Calculated properties

When Ac₂Ti₂O₇ (Cmc2₁, orthorhombic) is calculated with r2SCAN, the magnetization M is 0.00 μB per atom.

When NaMnBr₃ (R3̄, rhombohedral) is calculated with r²SCAN+U, the magnetization M is 0.00 μB per atom.

When CsCrBr2Cl (Pbcn) is calculated with r²SCAN+rVV10, the magnetization M is 0.00 μB per atom.

When AgMnCl₃ (Pm3̄m, cubic) is calculated with r²SCAN+U, the magnetization M is 0.00 μB per atom.